Simulation summary

* 3C-carborundum (#216), Br atom occupying a C lattice site (Br_C), 6.25% Br doping: HSE06 hybrid DFT (remark: doubtful: the moment doesn't fit the electron count, so bands are partly filled on this k-mesh) calculated gap between filled and empty levels 0.000 eV, net spin moment of the cell 0.750 μB, largest spin moment on one atom 0.018 μB
* Ga₃Fe₁₂Ge (#44): PET-OMat-S (machine-learned potential) transverse speed of sound in a polycrystal 2.732 km/s, elastic Debye temperature 394.6 K
* VCrPd14 (P4/mmm): DFT (PBEsol) (remark: doubtful) density of states within about 0.4 eV of the Fermi level 1.223 states/eV per atom, spin polarisation near the Fermi level 8.70 %, largest spin moment on one atom 2.603 μB
* Li₃Cs₂I₅ (#12), Te atom occupying an I lattice site (Te_I) (3-fold site), 6.67% Te doping: HSE06 hybrid DFT lattice constant a 16.80 Å, lattice constant b 4.807 Å, lattice constant c 10.89 Å, mean distance from the doped site to its 3 nearest neighbours 2.883 Å, change in volume per atom 0.583 %
* AlIn₂Mg₉ (#123), Cd atom occupying a Mg lattice site (Cd_Mg) (site 1 of 4), 1-in-36 replacement: DFT (PBEsol) density of states within about 0.4 eV of the Fermi level 0.395 states/eV per atom
* LiCN₄H₂O (#2), isolated sheet, 2L: rVV10 cleavage energy 0.8 J/m2
* MoNbTaP₃ (#38): HSE06 hybrid DFT density of states within about 0.4 eV of the Fermi level 0.232 states/eV per atom
* GaS (gallium monosulfide) (#166), vanadium atom occupying a S lattice site, 7.14% V doping: r²SCAN+D3(BJ)-ATM net spin moment of the cell 5 μB, largest spin moment on one atom 3.233 μB
* H₄FeNBr₃ (#173), C atom occupying a N lattice site (C_N), 1-in-4 replacement: r2SCAN meta-GGA mean distance from the doped site to its 4 nearest neighbours 1.086 Å, change in volume per atom 0.188 %
* Pt2NiCuAl6 (Cm): DFT (PBEsol) formation energy -0.7 eV/atom
* Sr₄Te₃ (#166), neutral Te interstitial (Teᵢ), periodic cell with 28 atoms: DFT (PBEsol) (remark: doubtful: the moment doesn't fit the electron count, so bands are partly filled on this k-mesh) calculated widest gap near the Fermi level 0.661 eV, calculated gap between filled and empty levels 0.000 eV
* Pd₅Ti₃ (#123), Sn atom occupying a Pd lattice site (Sn_Pd) (next to 2 Pd and 8 Ti), 1-in-20 replacement: DFT (PBEsol) density of states within about 0.4 eV of the Fermi level 0.739 states/eV per atom
* (101)-oriented MoZrN surface (#129), 11.8-Å-thick slab: HSE06 hybrid DFT calculated band gap 0.0 eV
* Mo₃TiS₇Se (#6), neutral Mo-site vacancy (V_Mo) (next to 4 S and 2 Se), periodic cell with 24 atoms: HSE06+D3(BJ) (remark: doubtful: the cell, or its vacuum, may be too small for this result) density of states within about 0.4 eV of the Fermi level 0.261 states/eV per atom
* Ca6O5F (C2/m), Se substituting for O (site 3 of 3), 1 in 15: BEEF-vdW density of states within about 0.4 eV of the Fermi level 0.216 states/eV per atom
* TaSi2 (P3212), Pt substituting for Si, 1 in 18: r²SCAN+D3(BJ) substitution energy 0.7 eV
* Ba₂SiS₄ (barium orthothiosilicate) (#11): revM11 calculated band gap 8.9 eV
* VZrGe (#139), Hf atom occupying a vanadium lattice site (Hf_V), 1-in-10 replacement: vdW-DF2 (remark: doubtful: it includes the strain energy of another functional's geometry) substitution energy 0.0 eV
* PtFeTi₂Sb₂ (#122): r²SCAN+rVV10 volume 18 Å³/atom
* SnTe2 (P-3m1): DFT-LDA (remark: doubtful: it includes the strain energy of another functional's geometry) formation energy -0.1 eV/atom
* Sc4O5 (I4/m): DFT-LDA (remark: doubtful: it includes the strain energy of another functional's geometry) formation energy -3.8 eV/atom
* rhombohedral BiAlO3 (R3c), Li substituting for Al, 1 in 8: HSE06 hybrid DFT substitution energy 6.3 eV
* FePdAl2 (P4/mmm), Si substituting for Al, 1 in 16: MS-B86bl (remark: doubtful: it includes the strain energy of another functional's geometry) substitution energy 0.2 eV
* InGaAs2 (I-42d), (110) surface, 8.3 Å film: HSEsol electron affinity 3.7 eV
* Y4SiGeS2 (I-4m2), Bi substituting for Ge, 1 in 4: WC (remark: doubtful: it includes the strain energy of another functional's geometry) substitution energy 0.5 eV
* Zr₄Sr₄O₁₁ (#1), neutral Zr-site vacancy (V_Zr) (site 3 of 4), 38-atom cell, chemical potentials of the pure elements: r2SCAN meta-GGA formation energy 1.7 eV
* (100)-oriented Bi₂KRbO₄ surface (#5), 9.8-Å-thick slab: HSE06 hybrid DFT electron affinity 2.5 eV
* TiHfGe (#139): HSEsol density of states within about 0.4 eV of the Fermi level 0.683 states/eV per atom
* SnCdAg₂TeS₂Se (#8): mBJ mean electron effective mass 0.18 m_e
* Zn2CdTe3 (Cmc21), neutral Cd-on-Zn antisite, 36-atom cell, from the pure elements: vdW-DF2 (remark: doubtful: it includes the strain energy of another functional's geometry) formation energy 0.6 eV
* BSe (boron monoselenide) (#160), isolated sheet, 2L: rVV10 electron affinity 3.3 eV
* (110)-oriented Ga₂Ni₄La₂Ca surface (#12), 7.6-Å-thick slab: DFT (PBEsol) work function 3.0 eV